* amorphous Hf53Ta30Ti17 oxide: r2SCAN+rVV10 (remark: a learned potential made the glass) volumetric mass density 8.185 g cm⁻³, E 126.234 GPa, mean cation coordination number 6.151, average bond length d_avg 2.050 angstrom, ΔE_form -3.427 eV atom⁻¹